DFT results

Compound, Symmetry, System, Functional, Result
VMo4Ir5, P4/mmm, "(110)-oriented surface, 3.9 Å thin film", GGA-PBEsol, average DOS within approximately ±0.2 eV of the Fermi level 1.084 states/eV per atom
Ba3In2Bi4, C2/m, -, optPBE-vdW, average DOS within approximately ±0.2 eV of the Fermi level 0.207 states/eV per atom
CeAgPb, P6_3mc, -, r²SCAN, average DOS within approximately ±0.2 eV of the Fermi level 2.110 states/eV per atom; spin polarization near the Fermi level 96.49 %; largest local spin magnetic moment μ_spin 0.840 Bohr magnetons
half-Heusler NiMnSb, F-43m, "(110)-oriented surface, 10.3 Å thin film", LDA, average DOS within approximately ±0.2 eV of the Fermi level 0.381 states/eV per atom; spin polarization near the Fermi level 46.43 %; largest local spin magnetic moment μ_spin 3.907 Bohr magnetons
Rh4Al, I4/m, "(110)-oriented surface, 4.2 Å thin film", GGA-PBEsol, average DOS within approximately ±0.2 eV of the Fermi level 1.548 states/eV per atom
TaWN, P3m1, -, r²SCAN, average DOS within approximately ±0.2 eV of the Fermi level 0.580 states/eV per atom; Fermi velocity averaged over the Fermi surface 6.288 10⁵ m/s
HfMn6Sn6, P6/mmm, "(10-11)-oriented surface, 4.1 Å thin film", AM05, average DOS within approximately ±0.2 eV of the Fermi level 0.903 states/eV per atom; spin polarization near the Fermi level 4.47 %; largest local spin magnetic moment μ_spin 3.204 Bohr magnetons
MoIr3Al2, P4/mmm, -, LDA, average DOS within approximately ±0.2 eV of the Fermi level 0.317 states/eV per atom
Zr2PdH2, -, "slab cut parallel to the (100) plane, ca. 8 Å thick, outermost hydrogen exchanged for fluorine", r²SCAN, average DOS within approximately ±0.2 eV of the Fermi level 0.696 states/eV per atom
ScNbRuRh, F-43m, "(110)-oriented surface, 11.2 Å thin film", LDA, average DOS within approximately ±0.2 eV of the Fermi level 0.742 states/eV per atom
WAl, -, "slab cut parallel to the (001) plane, around 12 Å thick, {100} surface in the parent cubic setting, substitutional Pt on the outermost Al sites", optB88-vdW, average DOS within approximately ±0.2 eV of the Fermi level 0.671 states/eV per atom
Mg4PdZn2, -, "(0001) film, about 7 Å thick (on the ordered crystal's own axes), with Cd for the outermost Mg", r²SCAN, average DOS within approximately ±0.2 eV of the Fermi level 0.382 states/eV per atom
ZrMo4, -, "slab cut parallel to the (100) plane, around 7 Å thick, {210} surface in the parent cubic setting, substitutional W on the outermost Mo sites", r²SCAN, average DOS within approximately ±0.2 eV of the Fermi level 0.809 states/eV per atom
CaZnGe, P-62m, "(10-10)-oriented surface, 17.9 Å thin film", HSE, average DOS within approximately ±0.2 eV of the Fermi level 0.133 states/eV per atom
EuRu2As2, -, "(101) film, about 8 Å thick, with P for the outermost As", r²SCAN, average DOS within approximately ±0.2 eV of the Fermi level 0.971 states/eV per atom; spin polarization near the Fermi level 44.79 %; largest local spin magnetic moment μ_spin 6.496 Bohr magnetons
FeNi2, P-62m, "(10-10) surface, 11.7 Å film", GGA-PBEsol, average DOS within approximately ±0.2 eV of the Fermi level 0.982 states/eV per atom; spin polarization near the Fermi level -62.88 %; largest local spin magnetic moment μ_spin 2.851 Bohr magnetons